First-principles data

Formula & Space group & System & Functional & Result \\
\hline
tetragonal Sc2BaSi2 & P4mm, No. 99 & - & WC & hole mass (harmonic mean over directions) 1.641 m_e \\
SnSSe & - & sheet & HSE06@PBE & ionization energy 6.61 eV \\